According to PET-MAD-S 1.6 (machine-learned potential), SnGe3Hf2N8 in #6 has a Debye temperature from elastic constants of 327.7 K.
According to PBEsol, Sn2ZrTiO6 in R3m has a Debye temperature from elastic constants of 378.8 K.
At the PBEsol level, Al3BNP3 in #38 (remark: doubtful) shows a Debye temperature from elastic constants of 674.1 K.
At the PBE level, MoCoSi in #216 shows a Debye temperature from elastic constants of 467.2 K.
At the GFN1-xTB (tight binding) level, SnGe3 in Fmm2 shows a Debye temperature from elastic constants of 219.5 K.
According to SevenNet-l3i5 (machine-learned potential), NaAgBi2O6 in #146 has a Debye temperature from elastic constants of 202.2 K.
At the PBE+D4 level, ordered Al0.5In0.5P in #115 shows a Debye temperature from elastic constants of 376.2 K.
At the PET-MAD-S 1.6 (machine-learned potential) level, NaLi3Ga4S8 in #81 shows a Debye temperature from elastic constants of 312.1 K.
According to PBEsol, TaW3Mo in #42 has a Debye temperature from elastic constants of 363.7 K.
According to MACE-MPA-0 (machine-learned potential), YCuZn2 in #225 has a Debye temperature from elastic constants of 180.2 K.
According to PBEsol, Cd3ZnSe2Te2 in Cmm2 has a Debye temperature from elastic constants of 184.4 K.
At the LDA level, ZnCdGa4O8 in F-43m shows a Debye temperature from elastic constants of 494.0 K.